Computed values

formula	symmetry	theory	remark	result	measured
BiVO4	No. 5	HSE06	-	electronic contribution to the dielectric constant 4.31; index of refraction (n) 2.07; birefringence 0.269; normal-incidence reflectance below the band gap 0.122; electronic contribution to the polarizability 11.6 Å³ per formula unit	BiVO4 (phase not stated): refractive index = 2.45 (at 670 nm, mean index)
InSb2Se	No. 12	HSE06	-	electronic contribution to the dielectric constant 13.2; index of refraction (n) 3.64; birefringence 0.882; normal-incidence reflectance below the band gap 0.323; electronic contribution to the polarizability 23.9 Å³ per formula unit	-
orthorhombic GeS2	Fdd2	HSE06	-	electronic contribution to the dielectric constant 4.63; index of refraction (n) 2.15; birefringence 0.186; normal-incidence reflectance below the band gap 0.134; electronic contribution to the polarizability 9.94 Å³ per formula unit	refractive index = 2.3 (orthorhombic, single crystal, greatest principal value, yellow light)
NaFe(SeO3)2	No. 62	r²SCAN+U and HSE06	has imaginary modes	electronic contribution to the dielectric constant 3.62; index of refraction (n) 1.90; birefringence 0.144; normal-incidence reflectance below the band gap 0.097; electronic contribution to the polarizability 14.9 Å³ per formula unit; highest longitudinal-optic (LO) polar mode frequency 872 cm⁻¹	-
Ce(HPO3)2	No. 164	HSE06	-	electronic contribution to the dielectric constant 3.16; index of refraction (n) 1.78; birefringence 0.178; normal-incidence reflectance below the band gap 0.078; electronic contribution to the polarizability 14.8 Å³ per formula unit	-
SrTi(PO4)2	C2/c	r²SCAN	-	electronic contribution to the dielectric constant 3.33; ionic contribution to the dielectric constant 8.57; index of refraction (n) 1.82; birefringence 0.112; normal-incidence reflectance below the band gap 0.085; electronic contribution to the polarizability 16.3 Å³ per formula unit	-
BaSrTiO4	I4mm	HSE06	-	electronic contribution to the dielectric constant 4.32; index of refraction (n) 2.08; birefringence 0.028; normal-incidence reflectance below the band gap 0.123; electronic contribution to the polarizability 12.7 Å³ per formula unit	-
B-type Y2O3	-	HSE06	-	electronic contribution to the dielectric constant 3.83; index of refraction (n) 1.96; birefringence 0.036; normal-incidence reflectance below the band gap 0.105; electronic contribution to the polarizability 7.96 Å³ per formula unit	refractive index = 1.97 (B-type, at 589 nm, only one index listed); Y2O3 (Ia-3): electronic permittivity = 3.7 (from n squared)
Mg3ZnS4	No. 215	r²SCAN	-	electronic contribution to the dielectric constant 4.13; ionic contribution to the dielectric constant 2.71; index of refraction (n) 2.03; birefringence 0.000; normal-incidence reflectance below the band gap 0.116; electronic contribution to the polarizability 21.3 Å³ per formula unit	-
Bi4O7	No. 2	r²SCAN	-	electronic contribution to the dielectric constant 6.09; ionic contribution to the dielectric constant 29.4; index of refraction (n) 2.47; birefringence 0.147; normal-incidence reflectance below the band gap 0.179; electronic contribution to the polarizability 25.8 Å³ per formula unit	-
LuNb6Cl18	R-3	HSE06	-	electronic contribution to the dielectric constant 4.26; index of refraction (n) 2.06; birefringence 0.017; normal-incidence reflectance below the band gap 0.120; electronic contribution to the polarizability 76.7 Å³ per formula unit	-
SrCuScS3	No. 63	r²SCAN	-	electronic contribution to the dielectric constant 6.82; ionic contribution to the dielectric constant 10.7; index of refraction (n) 2.61; birefringence 0.294; normal-incidence reflectance below the band gap 0.199; electronic contribution to the polarizability 19.0 Å³ per formula unit	-
BiGaTe	Pm	r²SCAN and r²SCAN+rVV10	-	electronic contribution to the dielectric constant 10.0; ionic contribution to the dielectric constant 1.73; index of refraction (n) 3.17; birefringence 0.507; normal-incidence reflectance below the band gap 0.270; electronic contribution to the polarizability 18.7 Å³ per formula unit	-
olivine-type NaErGeO4	-	r²SCAN	-	electronic contribution to the dielectric constant 3.08; ionic contribution to the dielectric constant 5.18; index of refraction (n) 1.75; birefringence 0.042; normal-incidence reflectance below the band gap 0.075; electronic contribution to the polarizability 9.24 Å³ per formula unit	-
Mn2PtS6	No. 12	r²SCAN+rVV10 and HSE06	-	electronic contribution to the dielectric constant 12.5; ionic contribution to the dielectric constant 4.02; index of refraction (n) 3.53; birefringence 1.627; normal-incidence reflectance below the band gap 0.312; electronic contribution to the polarizability 32.5 Å³ per formula unit	-
DyMoO4Br	No. 2	HSE06	-	electronic contribution to the dielectric constant 3.61; index of refraction (n) 1.90; birefringence 0.098; normal-incidence reflectance below the band gap 0.096; electronic contribution to the polarizability 13.7 Å³ per formula unit	-
BaZn2Ti2O7	No. 44	HSE06	-	electronic contribution to the dielectric constant 4.22; index of refraction (n) 2.06; birefringence 0.158; normal-incidence reflectance below the band gap 0.119; electronic contribution to the polarizability 18.7 Å³ per formula unit	-
K2Pb3(CO3)3F2	No. 194	HSE06	-	electronic contribution to the dielectric constant 3.24; index of refraction (n) 1.80; birefringence 0.210; normal-incidence reflectance below the band gap 0.082; electronic contribution to the polarizability 28.2 Å³ per formula unit	-
BaLaBS4	No. 11	HSE06	-	electronic contribution to the dielectric constant 5.28; index of refraction (n) 2.30; birefringence 0.094; normal-incidence reflectance below the band gap 0.155; electronic contribution to the polarizability 22.8 Å³ per formula unit	-
MgSeO4	No. 62	r²SCAN	-	electronic contribution to the dielectric constant 2.78; ionic contribution to the dielectric constant 4.94; index of refraction (n) 1.67; birefringence 0.013; normal-incidence reflectance below the band gap 0.063; electronic contribution to the polarizability 6.64 Å³ per formula unit	-
RbSb2	No. 12	HSE06	-	electronic contribution to the dielectric constant 7.73; index of refraction (n) 2.78; birefringence 0.887; normal-incidence reflectance below the band gap 0.222; electronic contribution to the polarizability 19.8 Å³ per formula unit	-
BaCaSe2	No. 166	r²SCAN and r²SCAN+rVV10	-	electronic contribution to the dielectric constant 5.05; ionic contribution to the dielectric constant 6.56; index of refraction (n) 2.25; birefringence 0.020; normal-incidence reflectance below the band gap 0.147; electronic contribution to the polarizability 16.8 Å³ per formula unit	-
Ba2HfTe2S2	No. 139	r²SCAN and r²SCAN+rVV10	-	electronic contribution to the dielectric constant 7.78; ionic contribution to the dielectric constant 17.7; index of refraction (n) 2.79; birefringence 0.035; normal-incidence reflectance below the band gap 0.223; electronic contribution to the polarizability 35.9 Å³ per formula unit	-
scheelite-type CaSeO4	-	HSE06	-	electronic contribution to the dielectric constant 2.99; index of refraction (n) 1.73; birefringence 0.020; normal-incidence reflectance below the band gap 0.072; electronic contribution to the polarizability 7.08 Å³ per formula unit	-
Sr(NO3)2	No. 43	HSE06	-	electronic contribution to the dielectric constant 2.40; index of refraction (n) 1.55; birefringence 0.134; normal-incidence reflectance below the band gap 0.047; electronic contribution to the polarizability 9.18 Å³ per formula unit	Sr(NO3)2 (Pa-3): electronic permittivity = 2.46; Sr(NO3)2 (cubic, Pa-3): refractive index = 1.567 (at 589 nm)
Ba2CuTeO6	No. 2	HSE06	-	electronic contribution to the dielectric constant 3.92; index of refraction (n) 1.98; birefringence 0.087; normal-incidence reflectance below the band gap 0.108; electronic contribution to the polarizability 16.7 Å³ per formula unit	-
LaCrO3	No. 221	r²SCAN+U and HSE06	-	electronic contribution to the dielectric constant 5.16; ionic contribution to the dielectric constant 56.5; index of refraction (n) 2.27; birefringence 0.000; normal-incidence reflectance below the band gap 0.151; electronic contribution to the polarizability 8.07 Å³ per formula unit	-
MgZn2CrN4	No. 31	HSE06	-	electronic contribution to the dielectric constant 6.69; index of refraction (n) 2.59; birefringence 0.117; normal-incidence reflectance below the band gap 0.196; electronic contribution to the polarizability 14.4 Å³ per formula unit	-
ZnS	No. 156	HSE06	-	electronic contribution to the dielectric constant 5.13; index of refraction (n) 2.26; birefringence 0.008; normal-incidence reflectance below the band gap 0.150; electronic contribution to the polarizability 5.41 Å³ per formula unit	ZnS (sphalerite, F-43m): electronic permittivity = 5.2; ZnS (wurtzite, P63mc): size of the birefringence = 0.02; ZnS (zincblende, F-43m): refractive index = 2.37 (average index)
AgNbWO6	No. 163	HSE06	-	electronic contribution to the dielectric constant 5.00; index of refraction (n) 2.24; birefringence 0.367; normal-incidence reflectance below the band gap 0.146; electronic contribution to the polarizability 16.2 Å³ per formula unit	-
Cu2ZnSiTe2Se2	No. 5	r²SCAN	-	electronic contribution to the dielectric constant 9.77; ionic contribution to the dielectric constant 2.11; index of refraction (n) 3.13; birefringence 0.148; normal-incidence reflectance below the band gap 0.265; electronic contribution to the polarizability 33.8 Å³ per formula unit	-
In2TiF6	No. 164	r²SCAN+U	has imaginary modes	electronic contribution to the dielectric constant 3.70; index of refraction (n) 1.92; birefringence 0.098; normal-incidence reflectance below the band gap 0.100; electronic contribution to the polarizability 16.4 Å³ per formula unit; highest longitudinal-optic (LO) polar mode frequency 626 cm⁻¹	-